Calculated properties

| Crystal | Space group | Method | Result | experiment |
|---|---|---|---|---|
| LaGa3(BO3)4 | R32, No. 155 | r2SCAN shifted to the HSE06 gap | n(E ⊥ c) at 589 nm 1.82; c-axis refractive index at 589 nm 1.75 | - |
| AgSe2O5 | Pbcn, No. 60 | r2SCAN shifted to the HSE06 gap | refractive index along the a axis at 589 nm 2.41; index of refraction along b at a wavelength of 589 nm 2.48; c-axis refractive index at 589 nm 2.33 | - |
| β-mercury tetraborate | - | r2SCAN shifted to the HSE06 gap | refractive index along the a axis at 589 nm 1.95; index of refraction along b at a wavelength of 589 nm 1.97; c-axis refractive index at 589 nm 1.96 | - |
| KGdTa2O7 | P4/mmm, No. 123 | r2SCAN shifted to the HSE06 gap | n(E ⊥ c) at 589 nm 1.97; c-axis refractive index at 589 nm 2.01 | - |
| CaZnMn(AsO4)2(OH)·H2O | P1, No. 1 | r2SCAN+U shifted to the HSE06 gap | RI (λ = 589 nm, close to the ac-plane normal) 1.76; refractive index at 589 nm for light polarized at 24° to a 1.83; principal index of refraction at λ = 589 nm with vibration direction 30° from c 1.91 | - |
| C15H19NO3S | P-1 | r2SCAN+rVV10 shifted to the HSE06 gap | principal index of refraction at λ = 589 nm with vibration direction 41° from c 1.62; refractive index at 589 nm for light polarized at 43° to a 1.80; index of refraction at 47° to the b-axis for a wavelength of 589 nm 1.83 | - |
| SrLaON | R3m | r2SCAN shifted to the HSE06 gap | n(E ⊥ c) at 589 nm 2.43; c-axis refractive index at 589 nm 2.30 | - |
| CaBiO2Br | P21/m | r2SCAN shifted to the HSE06 gap | RI at 589 nm (almost normal to the bc plane) 2.00; index of refraction along b at a wavelength of 589 nm 2.08; principal index of refraction at λ = 589 nm with vibration direction 6° from c 2.11 | - |
| AgCuF3 | P2_1/c, No. 14 | r2SCAN shifted to the HSE06 gap | index of refraction along b at a wavelength of 589 nm 1.76; refractive index at 589 nm for light polarized at 30° to a 1.78; principal index of refraction at λ = 589 nm with vibration direction 54° from c 1.85 | - |
| HgCd2Se2S | Cmc2_1, No. 36 | r2SCAN+rVV10 shifted to the HSE06 gap | refractive index along the a axis at 589 nm 2.71; index of refraction along b at a wavelength of 589 nm 2.69; c-axis refractive index at 589 nm 2.72 | - |
| Ba10Bi3Sb3 | P-62m | r2SCAN+rVV10 shifted to the HSE06 gap | n(E ⊥ c) at 589 nm 3.79; c-axis refractive index at 589 nm 3.76 | - |
| α-bismuth sesquioxide | - | r2SCAN shifted to the HSE06 gap | index of refraction along b at a wavelength of 589 nm 2.45; c-axis refractive index at 589 nm 2.50; index of refraction for 589 nm light polarized perpendicular to the bc-plane 2.57 | refractive index 2.45 (at 589 nm) |